Computed values

rVV10 gives a sheet of NbSe2IBr (space group P-1, triclinic) (N = 2 layers) an ionization energy of 5.24 eV.
r2SCAN+D4 predicts that a neutral vacant zinc site in ZnBiInS4 (space group Imma, orthorhombic) (28 atoms/cell) (remark: doubtful: the moment doesn't fit the electron count, so bands are partly filled on this k-mesh) has a net spin moment of the cell of 0.870 μB and a largest spin moment on one atom of 0.063 μB.
HSE gives Na3GaH6 (space group Fm-3m, cubic) a computed band gap of 1.75 eV.
DFT-LDA predicts that IrRh(110) (space group Pmmn, orthorhombic) (6.6 Å thick) has a density of states within about 0.2 eV of the Fermi level of 1.421 states/eV per atom.
r²SCAN gives NpCl4(110) (space group I41/amd, tetragonal) (11.6 Å thick) (remark: doubtful: the cell isn't fully relaxed) a largest spin moment on one atom of 2.974 μB.
r²SCAN predicts that a neutral iridium-on-aluminum antisite defect in CaIrAl4Si2 (space group P4/mmm, tetragonal) (32 atoms/cell) has a density of states within about 0.4 eV of the Fermi level of 0.253 states/eV per atom.
GGA-PBEsol predicts that a manganese-for-cobalt substitution (next to 4 Co and 4 Ir) in IrCo2Ga (space group F-43m, cubic) (x_Mn = 6.25%) has a density of states within about 0.4 eV of the Fermi level of 1.019 states/eV per atom, a spin polarisation near the Fermi level of -56.10 %, a net spin moment of the cell of 27.62 μB and a largest spin moment on one atom of 3.111 μB.
vdW-DF-cx predicts that RbTlI2(11-20) (space group R3m, rhombohedral) (14.7 Å thick) (remark: doubtful: it includes the strain energy of another functional's geometry) has a surface energy of 0.21 J/m2.
HSE gives a neutral oxygen interstitial defect in Hf2Ti4In3 (space group C2/m, monoclinic) (supercell size: 27 atoms, reference: pure elements) (remark: doubtful: it includes the strain energy of another functional's geometry) a formation energy of -4.54 eV.
r²SCAN predicts that the (010) surface of BaAuSbTe3 (space group P21/m) (4.4 Å film) has an ionization energy of 4.69 eV.
HSE predicts that CsCaSbCl6(11-20) (space group P312, trigonal) (3.5 Å thick) has a surface energy of 0.19 J/m2.
AM05 predicts that Sc3Mo4 (space group I4/mmm, tetragonal) has a computed band gap of 0.00 eV.
PET-OMat-S (machine-learned potential) predicts that AgPd4Sn (space group F-43m, cubic) has a formation energy of -0.09 eV/atom.
HSE gives W substituting for Cu in delafossite YCuO2 (space group R-3m) (1 in 13) a computed gap between filled and empty levels of 1.406 eV, a net spin moment of the cell of 1 μB and a largest spin moment on one atom of 0.631 μB.
r²SCAN predicts that an indium-for-vanadium substitution (site 3 of 3) in V5S8 (space group C2/m, monoclinic) (site fraction 1/10) has a spin polarisation near the Fermi level of 97.15 %, a net spin moment of the cell of 16 μB and a largest spin moment on one atom of 1.912 μB.
r²SCAN gives an oxygen-for-boron substitution in AlB2-type ScB2 (space group P6/mmm, hexagonal) (site fraction 1/16) a substitution energy of -0.54 eV.